Relaxed structures from a DFT study of a free-standing (110) film of 6 cation layers cut from tetragonal (P42/nmc) ZrO2; indexed on a 3.6 × 3.6 × 5.2 Å cell, with 2 NH3 taken up on each face per 26 Å² cell

They can include metastable forms, forms that only their symmetry keeps from distorting, and reference structures, such as a clean host or a free molecule. Many lattices were held, and may come from another functional. Learned potentials proposed many of the starting structures, and made any amorphous part.

A film (12 H, 4 N, 24 O and 12 Zr atoms), relaxed in r2SCAN+rVV10:
52
Lattice="5.0837 0 0 0 5.2038 0 0 0 32.3" pbc="T T F"
H 4.313 2.629 7.015
H 3.975 4.467 7.646
H 1.309 1.113 7.654
H 3.73 1.257 7.738
N 3.871 2.259 7.848
H 2.962 2.736 8.014
H 4.988 0.122 8.584
O 1.288 1.2 8.608
N 4.168 4.725 8.605
O 1.665 3.725 8.739
Zr 0.186 2.864 9.715
Zr 2.472 5.192 9.942
O 3.922 1.235 10.872
O 1.353 1.576 11.055
O 3.766 3.812 11.055
O 1.195 4.157 11.197
Zr 4.995 0.171 12.294
Zr 2.571 2.676 12.325
O 3.842 1.617 13.536
O 1.272 1.037 13.608
O 3.892 4.232 13.607
O 1.402 3.614 13.717
Zr 0.045 2.61 14.886
Zr 2.525 5.187 14.881
O 3.82 1.053 16.119
O 3.814 3.644 16.116
O 1.269 1.551 16.181
O 1.274 4.165 16.186
Zr 2.562 2.622 17.42
Zr 5.043 5.198 17.415
O 3.687 4.194 18.585
O 3.816 1.568 18.692
O 1.196 3.577 18.694
O 1.245 0.988 18.764
Zr 0.091 2.435 20.007
Zr 2.516 5.133 19.975
O 3.891 3.653 21.104
O 3.732 1.03 21.245
O 1.32 3.999 21.245
O 1.163 1.372 21.43
Zr 2.614 2.619 22.36
Zr 4.9 4.947 22.585
O 3.42 4.086 23.562
O 3.798 1.407 23.692
H 0.098 2.486 23.715
N 0.917 3.087 23.695
H 2.124 5.076 24.286
N 1.215 0.349 24.452
H 1.357 1.351 24.561
H 3.778 1.496 24.646
H 1.109 3.345 24.654
H 0.773 5.184 25.285

A film (12 H, 4 N, 24 O and 12 Zr atoms), relaxed in r2SCAN+rVV10:
52
Lattice="5.0837 0 0 0 5.2038 0 0 0 31" pbc="T T F"
H 1.309 3.94 7.002
H 3.852 3.869 7.002
H 3.991 1.192 7.252
H 1.449 1.413 7.252
H 2.356 2.878 7.686
H 4.898 4.931 7.687
O 0.964 0.942 7.934
O 3.506 1.663 7.934
N 1.591 3.519 7.879
N 4.133 4.29 7.88
Zr 5.068 2.624 9.163
Zr 2.526 5.185 9.163
O 3.92 1.074 10.391
O 1.378 1.531 10.391
O 3.672 3.679 10.382
O 1.13 4.13 10.382
Zr 5.075 0.013 11.694
Zr 2.533 2.592 11.694
O 1.246 1.048 12.967
O 3.788 1.557 12.967
O 1.29 3.65 12.964
O 3.832 4.159 12.964
Zr 2.541 0 14.227
Zr 0 2.605 14.227
O 3.811 1.038 15.5
O 1.269 1.567 15.499
O 3.811 3.642 15.5
O 1.269 4.167 15.5
Zr 2.538 2.605 16.773
Zr 5.08 5.203 16.773
O 1.292 1.048 18.032
O 3.834 1.557 18.032
O 1.248 3.649 18.036
O 3.79 4.159 18.036
Zr 2.548 0.013 19.306
Zr 0.006 2.591 19.306
O 3.704 1.074 20.607
O 1.163 1.53 20.607
O 3.952 3.678 20.618
O 1.411 4.13 20.618
Zr 2.556 2.625 21.837
Zr 0.014 5.185 21.837
O 1.576 0.943 23.065
O 4.118 1.663 23.065
N 0.95 3.519 23.121
N 3.492 4.29 23.12
H 0.184 2.879 23.314
H 2.726 4.931 23.314
H 3.633 1.192 23.747
H 1.091 1.414 23.746
H 1.231 3.941 23.998
H 3.773 3.869 23.997
